{"compound": "monoclinic C6H8N2O2", "space_group": "P2_1/c", "system": "P = 8 GPa", "method": "DD-RSH-CAM", "theoretical band gap [eV]": 3.97}
{"compound": "hexagonal Ba2PtCoSb2", "space_group": "P-6m2", "method": "PBEsol", "density of states within about 0.2 eV of the Fermi level [states/eV per atom]": 1.119, "spin polarisation near the Fermi level [%]": -53.89, "shear modulus (Hill average) [GPa]": 24.47, "Young's modulus (Hill average) [GPa]": 64.45, "elastic constant C11 [GPa]": 110.4, "elastic constant C12 [GPa]": 69.34}
{"compound": "monoclinic HfPtSSe3", "space_group": "Cm", "method": "LMBJ", "hole mass (harmonic mean over directions) [m_e]": 1.101}
{"compound": "pyrite-type MnTe2", "method": "LDA (VWN)", "net moment [μB/atom]": 1.44}